Simulation summary

With HSE06 hybrid DFT, we obtain for Zr4Ti4SiGe3 in I4mm a N(E) within ~0.4 eV of E_F of 0.608 states/eV per atom.

Calculations on HfMoS4 in Pm with HSE06+D3(BJ) yield a V/N of 18 Å³/atom.

With HSE06 hybrid DFT, we obtain for Ti2GeO6 in P-31m (on the lattice of Ti2SnO6) a calculated band gap of 2.6 eV.

With DFT (PBEsol), we obtain for MoAl3Cu2 in P4/mmm a Drude plasma energy ħω_p averaged over directions of 6.301 eV, a ħω_p,ab of 6.138 eV, a Drude plasma frequency for light polarized along c of 6.615 eV, a (ρλ)_avg over directions of 8.364 10⁻¹⁶ Ω m², a resistivity–mean free path product in the basal plane of 8.678 10⁻¹⁶ Ω m² and a ρ × λ parallel to the c axis of 7.800 10⁻¹⁶ Ω m².

With HSE06 hybrid DFT, we obtain for HfTiWCu in Imm2 a V/N of 16 Å³/atom.

Calculations on Ag2PbCl4 in C2/m with GFN1-xTB (tight binding) yield a V/N of 26 Å³/atom.

Calculations on Cr4SeS7 in Cm with r2SCAN+rVV10 yield a V/N of 17 Å³/atom.

Calculations on NaAu3SnTe4 in P-43m with SevenNet-l3i5 (machine-learned potential) yield an enthalpy of formation of -0.1 eV per atom.